DFT results

Within r2SCAN, the (100) surface of CdSnWO6 (P42nm) (7.3 Å film) is found to have a valence band maximum below the vacuum level of 7.7 eV.
Within PBEsol, the (11-20) facet of AgBr3 (R-3m, rhombohedral) (d_slab = 4.2 Å) is found to have a valence band maximum below the vacuum level of 6.2 eV.
The (10-10) facet of beta-Na2ThF6 (d_slab = 15.6 Å) was studied in r2SCAN, where its valence band maximum below the vacuum level equals 8.3 eV.
The (010) facet of Ag2SiTe3 (Cmc21, orthorhombic) (d_slab = 3.8 Å) was studied in PBEsol, where its valence band maximum below the vacuum level equals 5.1 eV.
Within r²SCAN+D3(BJ), Se substituting for S (site 2 of 2) in a sheet of W3MoS4Te4 (1 in 12) is found to have a valence band maximum below the vacuum level of 5.2 eV.
Within LDA, the (010) facet of CsPbAs (R3m, rhombohedral) (d_slab = 19.6 Å) is found to have a valence band maximum below the vacuum level of 3.0 eV.
Within r2SCAN, the (11-20) facet of GaAl4N2As3 (R3m, rhombohedral) (d_slab = 3.7 Å) (remark: doubtful: the cells may differ in a second way, such as a distortion that only some of them made, so their differences needn't come from the stated change) is found to have a valence band maximum below the vacuum level of 5.6 eV.
The (110) facet of Ag2MnCr2S6 (C2/m, monoclinic) (d_slab = 10.1 Å) was studied in HLE16, where its valence band maximum below the vacuum level equals 6.5 eV.
Te_Se in a sheet of MgPSe3 (1-in-24 replacement) was studied in SCAN+rVV10, where its valence band maximum below the vacuum level equals 6.2 eV.
Within LDA, a (110) slab of Cs2In2As2S (around 12 Å in thickness, indices relative to the ordered structure's axes, outermost Cs exchanged for Rb) is found to have a valence band maximum below the vacuum level of 3.5 eV.
Within HISS+SOC, the (010) facet of Na2TlAs (P21/m, monoclinic) (d_slab = 6.8 Å) is found to have a valence band maximum below the vacuum level of 3.9 eV.
The (010) facet of Ga4NP2As (Cm, monoclinic) (d_slab = 3.7 Å) was studied in r²SCAN+D4, where its valence band maximum below the vacuum level equals 5.9 eV.